DFT results

gas-phase ion-pair formation e⁻ + ZrMeF2 → ZrMeF⁺ + F⁻ + e⁻ by PBE0-D3(BJ)//ωB97X-D3(BJ) (remark: not checked against measurements) -> thermodynamic threshold (T = 0 K) 10.23 eV
electron-impact cracking of WO(OH)2 gas to WO(OH)⁺ + OH + 2e⁻ by PBE0-D3(BJ)//ωB97X-D3(BJ) (remark: not checked against measurements) -> thermodynamic threshold (T = 0 K) 13.18 eV
dissociation of an isolated RuBr2(CO) molecule into RuBr(CO) and Br⁻ upon capture of a free electron by B2GP-PLYP-D3(BJ)//ωB97X-D3(BJ) (remark: not checked against measurements; a ground state's spin is unsure) -> thermodynamic threshold (T = 0 K) -0.32 eV
gas-phase dissociative electron attachment e⁻ + GaMe2(OSiH3) → GaMe(OSiH3)⁻ + CH3 by CCSD(T)//ωB97X-D3(BJ) (remark: not checked against measurements) -> thermodynamic threshold (T = 0 K) 1.46 eV
the gas-phase dissociative electron attachment e⁻ + BMe2I → BMe2⁻ + I by r2SCAN-D4//ωB97X-D3(BJ) (remark: not checked against measurements) -> thermodynamic threshold (T = 0 K) 3.74 eV
gas-phase electron-impact dissociative ionization InO + e⁻ → O⁺ + In + 2e⁻ by B2GP-PLYP-D3(BJ)//ωB97X-D3(BJ) (remark: not checked against measurements) -> thermodynamic threshold (T = 0 K) 16.94 eV
gas-phase ion-pair formation e⁻ + InMe(NH2) → InMe⁺ + NH2⁻ + e⁻ by ωB97M-V//ωB97X-D3(BJ) (remark: not checked against measurements) -> thermodynamic threshold (T = 0 K) 8.38 eV
gas-phase DEA reaction ReO2Br + e⁻ → ReO2⁻ + Br by PBE0-D3(BJ)//ωB97X-D3(BJ) (remark: not checked against measurements) -> thermodynamic threshold (T = 0 K) 1.71 eV
gas-phase reaction e + B(PH3) → PH3⁺ + B + 2e by B2GP-PLYP-D3(BJ)//ωB97X-D3(BJ) (remark: not checked against measurements; a ground state's spin is unsure) -> thermodynamic threshold (T = 0 K) 10.09 eV
dissociation of an isolated SnF4 molecule into SnF3 and F⁻ upon capture of a free electron by CCSD(T)//ωB97X-D3(BJ) (remark: not checked against measurements) -> thermodynamic threshold (T = 0 K) 1.33 eV
the gas-phase dissociative ionization e⁻ + V(NH2)3 → V(NH2)2 + NH2⁺ + 2 e⁻ by ωB97M-V//ωB97X-D3(BJ) (remark: not checked against measurements) -> thermodynamic threshold (T = 0 K) 14.50 eV
gas-phase ion-pair formation e⁻ + ZnH(NEt2) → ZnH⁻ + NEt2⁺ (rearranged) + e⁻ by CCSD(T)//ωB97X-D3(BJ) (remark: not checked against measurements) -> thermodynamic threshold (T = 0 K) 7.61 eV
gas-phase dissociative ionization e⁻ + CF3CF=CHF → CHF=CF⁺ + CF3 + 2 e⁻, parent molecule: (Z)-1,2,3,3,3-pentafluoropropene by ωB97M-V//ωB97X-D3(BJ) (remark: a ground state's spin is unsure) -> thermodynamic threshold (T = 0 K) 14.40 eV
ion-pair production in the gas phase (e + CrO3 → CrO2⁺ + O⁻ + e) by PBE0-D3(BJ)//ωB97X-D3(BJ) (remark: not checked against measurements) -> thermodynamic threshold (T = 0 K) 12.49 eV
dissociation of an isolated SiS2 molecule into SiS and S⁻ upon capture of a free electron by CCSD(T)//ωB97X-D3(BJ) (remark: not checked against measurements) -> thermodynamic threshold (T = 0 K) 1.31 eV
gas-phase dissociative ionization e⁻ + SnEtCl → SnEt + Cl⁺ + 2 e⁻ by r2SCAN-D4//ωB97X-D3(BJ) (remark: not checked against measurements) -> thermodynamic threshold (T = 0 K) 17.05 eV
gas-phase dissociative electron attachment e⁻ + Zr(OiPr)2 → Zr(OiPr) + OiPr⁻ by ωB97M-V//ωB97X-D3(BJ) (remark: not checked against measurements; a ground state's spin is unsure; spin-contaminated) -> thermodynamic threshold (T = 0 K) 3.22 eV
dissociation of an isolated SFBr molecule into SF and Br⁻ upon capture of a free electron by B2GP-PLYP-D3(BJ)//ωB97X-D3(BJ) (remark: not checked against measurements) -> thermodynamic threshold (T = 0 K) -1.04 eV
electron-impact cracking of TiCl4(NH3) gas to TiCl4⁺ + NH3 + 2e⁻ by ωB97M-V//ωB97X-D3(BJ) (remark: not checked against measurements) -> thermodynamic threshold (T = 0 K) 11.98 eV
the gas-phase dissociative ionization e⁻ + GaMe2(nBu) → GaMe2⁺ + nBu + 2 e⁻ by B2GP-PLYP-D3(BJ)//ωB97X-D3(BJ) (remark: not checked against measurements) -> thermodynamic threshold (T = 0 K) 8.92 eV
gas-phase dissociative ionization e⁻ + AlH(NMe2) → Al(NMe2) + H⁺ + 2 e⁻ by r2SCAN-D4//ωB97X-D3(BJ) (remark: not checked against measurements) -> thermodynamic threshold (T = 0 K) 15.60 eV
the gas-phase dissociative electron attachment e⁻ + HfOI → HfO⁻ + I by PBE0-D3(BJ)//ωB97X-D3(BJ) (remark: not checked against measurements; includes a large, rough spin-orbit shift) -> thermodynamic threshold (T = 0 K) 2.28 eV
gas-phase dissociative electron attachment e⁻ + Se(OEt) → Se⁻ + OEt by PBE0-D3(BJ)//ωB97X-D3(BJ) (remark: not checked against measurements; a structure keeps a stray imaginary mode) -> thermodynamic threshold (T = 0 K) 0.32 eV
electron-impact cracking of MoF5(SH) gas to MoF5⁺ + SH + 2e⁻ by PBE0-D3(BJ)//ωB97X-D3(BJ) (remark: not checked against measurements) -> thermodynamic threshold (T = 0 K) 11.33 eV
H-atom loss on electron ionization of gaseous InH2Cl (products: InHCl⁺ + H + 2 e⁻) by CCSD(T)//ωB97X-D3(BJ) (remark: not checked against measurements) -> thermodynamic threshold (T = 0 K) 10.32 eV
process InH2Br(g) + e⁻ → InH2(g) + Br⁺(g) + 2e⁻ by CCSD(T)//ωB97X-D3(BJ) (remark: not checked against measurements) -> thermodynamic threshold (T = 0 K) 15.34 eV
gas-phase dissociative electron attachment e⁻ + ZnMe(hfac) → ZnMe + hfac⁻, hfac: hexafluoroacetylacetonato by B2GP-PLYP-D3(BJ)//ωB97X-D3(BJ) (remark: not checked against measurements) -> thermodynamic threshold (T = 0 K) 0.47 eV
gas-phase ion-pair formation e⁻ + Me2CO → CH3C(O)CH2⁺ (rearranged) + H⁻ + e⁻, parent molecule: acetone by PBE0-D3(BJ)//ωB97X-D3(BJ) (remark: not checked against measurements) -> thermodynamic threshold (T = 0 K) 10.24 eV
the gas-phase dissociative ionization e⁻ + GaOF → GaF⁺ + O + 2 e⁻ by B2GP-PLYP-D3(BJ)//ωB97X-D3(BJ) (remark: not checked against measurements) -> thermodynamic threshold (T = 0 K) 13.41 eV
the gas-phase dissociative electron attachment e⁻ + CClBr2 → CClBr + Br⁻ by ωB97M-V//ωB97X-D3(BJ) (remark: not checked against measurements) -> thermodynamic threshold (T = 0 K) -1.06 eV
gas-phase dissociative ionization e⁻ + TiCl2(OtBu) → TiCl(OtBu)⁺ + Cl + 2 e⁻ by r2SCAN-D4//ωB97X-D3(BJ) (remark: not checked against measurements) -> thermodynamic threshold (T = 0 K) 11.72 eV
fragmentation of gaseous B(CF3)2 into B(CF3) and CF3⁻ upon electron capture by r2SCAN-D4//ωB97X-D3(BJ) (remark: not checked against measurements) -> thermodynamic threshold (T = 0 K) 2.05 eV